According to RPBE, C diffusion along the coherent interface of Rh(111) with Ru(0001) (heterointerface cell of 1:1 surface cells at 0°, Ru lattice strained to fit by -0.6% and -0.6%) (remark: the same calculation in r2SCAN missed its lab check; an idealized interface) has an interstitial C migration energy along [-101] of 1.47 eV and an interstitial C migration energy along [1-21] of 1.47 eV.
At the DFT-PBEsol level, C diffusion along the coincidence interface of Ru(0001) with N-terminated TiN(111) (matched at 16:13 surface cells, rotated by 13.9°, TiN strained by 0.3% and 0.3%) (remark: the same calculation in r2SCAN missed its lab check; an idealized interface) shows an interstitial C migration energy along [2-1-10] of 1.39 eV and an interstitial C migration energy along [01-10] of 1.39 eV.